{"formula": "AgRbTe", "sg": "#198", "xc": "r2SCAN meta-GGA", "electron mass in the lightest direction [mₑ]": 0.24, "electron mass in the heaviest direction [mₑ]": 0.24, "density-of-states mass of the electrons [mₑ]": 0.23, "electrons' distance to the next band at their edge [eV]": 1.43, "electrons' least distance to the next band, among the states near their edge [eV]": 1.23, "hole mass in the lightest direction [mₑ]": 1.33}